DFT results

Q: What does PBEsol on HSE06 geometries give for the Ir interstitial (Ir_i) in gallium(III) nitride (charge 0, spin 1/2, about Cs symmetry, nucleus: Ga with 4 N at 1.95 to 1.99 Å and 1 Ir at 2.58 Å, 2.58 Å from the atom with the most spin, mean of 2 alike)?
A: The CQ(⁶⁹Ga) is 11.9 MHz and the spin-up minus spin-down electron count in the atom's Voronoi cell is 0.001 electrons.